Simulation summary

With MACE-MPA-0 (machine-learned potential), we obtain for Hg2Zn4SeTe5 (space group P3m1) a heat of formation of -0.40 eV per atom.
With PET-OMat-S (machine-learned potential), we obtain for MgCu4Zn (space group F-43m) a heat of formation of -0.07 eV per atom.
With r2SCAN+D3(BJ), we obtain for Ba2GaO3Br (space group P4/nmm) a heat of formation of -2.65 eV per atom.
Calculations on MgYAu2Ga2 (space group P-3m1) with PET-OMat-S (machine-learned potential) yield a heat of formation of -0.64 eV per atom.
With MS1, we obtain for Ag3AuO2 (space group R-3m) a heat of formation of -0.06 eV per atom.
With PBEsol, we obtain for Ba2YPdO6 (space group Fm-3m) a heat of formation of -2.26 eV per atom.
With r2SCAN+SOC, we obtain for TlMgAlCl6 (space group P312) a heat of formation of -1.76 eV per atom.
Calculations on Ag5Sn (space group R32) with vdW-DF3-opt2 yield a heat of formation of -0.02 eV per atom.
With vdW-DF3-opt2, we obtain for Ca2BiI (space group R-3m) (remark: doubtful: it includes the strain energy of another functional's geometry) a heat of formation of -1.33 eV per atom.
Calculations on SrCaZn2Sn2 (space group P3m1) with HSE06 (remark: doubtful: it relaxed to a cell whose proportions differ from the given one's by over 8%) yield a heat of formation of -0.55 eV per atom.
With r2SCAN, we obtain for WRu2Ge (space group P4/mmm) a heat of formation of -0.08 eV per atom.
With r2SCAN, we obtain for SrAg2P4 (space group I4/mmm) a heat of formation of -0.26 eV per atom.